Formula & System & Theory & Shortest bond length from Hg to the ligand's sulfuryl O [Å] & Longest bond length from Hg to the ligand's sulfuryl O [Å] & d_min(Hg–OH2) [Å] & max. mercury–water bond length r(Hg–Ow) [Å] \\
\hline
aqueous [Hg(SO4)2(H2O)4]²⁻ & octahedral, singlet, ligand bound by 2 sulfuryl O; ligand, in any protonation state: sulfate & B3LYP-D4/C-PCM with no outer waters & 2.323 & 2.329 & 2.443 & 2.479 \\